DFT results

1. Nb₄CoAs (P4/mcc), point defect Co_Nb×, calculated in a cell of 24 atoms: HSE DOS within ~0.4 eV of EF 0.543 states/eV per atom
2. TiCoAl (I4mm), point defect V_Co×, 27-atom supercell, referenced to the pure elements: BLYP (remark: doubtful: it includes the strain energy of another functional's geometry) energy of formation 1.0 eV
3. TaSe₂ (tantalum diselenide), point defect Nb_Ta in a sheet, 1 in every 12 substituted: OFR2 work function Φ 5.4 eV
4. (010)-oriented In₄AsSb₃ surface (C2/m), 4.2-Å-thick slab: GGA-PBEsol surface formation energy 0.5 J/m2
5. GdY₃C₈ (Immm): GGA-PBEsol V/N 14 Å^3/atom
6. CaAlSi (I41md): GGA-PBEsol lowest zone-centre optic mode frequency (negative when imaginary) 119.2 cm⁻¹
7. Li₆PO₅Br (F-43m), point defect Oᵢ×, calculated in a cell of 52 atoms: r²SCAN maximum host-atom displacement 0.152 Å
8. In₃Se₄ (P-43m), point defect Al_In, x_Al = 8.33%: HSE (remark: doubtful) DOS within ~0.4 eV of EF 0.283 states/eV per atom
9. (11-20)-oriented RbLiGeF₆ surface (P312), 10.4-Å-thick slab: HISS+SOC calculated minimum vertical band gap 6.633 eV
10. (10-11)-oriented Ti₁₀Sn₇ surface (P-31m), 8.7-Å-thick slab: GGA-PBEsol DOS within ~0.2 eV of EF 1.139 states/eV per atom
11. Ta₄Al₂CN (P-3m1), point defect Nᵢ×, calculated in a cell of 32 atoms: r2SCAN-L DOS within ~0.4 eV of EF 0.289 states/eV per atom
12. Ga₆AlAs₄Sb₃ (P1), point defect Alᵢ×, calculated in a cell of 28 atoms: r²SCAN calculated E_LUMO − E_HOMO 0.000 eV
13. SrMgC4 (C2/m): HSE calculated band gap 3.0 eV
14. (010)-oriented In₃Ga₂PAs₄ surface (Cm), 6.2-Å-thick slab: r²SCAN IP 5.2 eV
15. PbZrO₃ (lead zirconate) (Imma), point defect Ga_Pb, 1 in every 8 substituted: r2SCAN+rVV10 (remark: doubtful: differences from other cells or methods may come from unequal k-meshes, smearings or other settings) maximum spin magnetic moment on a single atom 0.168 μ_B
16. ZrMo₂VS₈ (Pmm2), point defect As_S (next to 2 Mo and 1 V), 1 in every 16 substituted: r2SCAN+rVV10+SOC DOS within ~0.4 eV of EF 0.553 states/eV per atom
17. Cd₃HgSe₃Te (P3m1), point defect V_Cd× (site 2 of 3), 32-atom supercell, referenced to the pure elements: GGA-PBEsol (remark: doubtful) energy of formation 2.6 eV
18. (11-20)-oriented HgIn₄As₄Se surface (R3m), 8.6-Å-thick slab: AM05 electron affinity χ 4.0 eV
19. Na2CuF4 (P21/c), (010) surface, 13.8 Å film: DFT-LDA electron affinity χ 4.8 eV
20. TaNbCo₃Cu (R3m), point defect W_Ta, 1 in every 4 substituted: vdW-DF3-opt1 (remark: doubtful: it includes the strain energy of another functional's geometry) substitution energy 0.7 eV
21. (11-20)-oriented InSbSnS surface (R3m), 9.5-Å-thick slab: GGA-PBEsol electron affinity χ 3.9 eV
22. W₂CoPt (I4/mmm): EAM (force field) lowest zone-centre optic mode frequency (negative when imaginary) 95.72 cm⁻¹
23. haydeeite (MgH₆Cu₃O₆Cl₂): r²SCAN maximum spin magnetic moment on a single atom 0.700 μ_B
24. Cs2NaTiF6 (Fm-3m), (110) surface, 12.3 Å film: r²SCAN maximum spin magnetic moment on a single atom 0.770 μ_B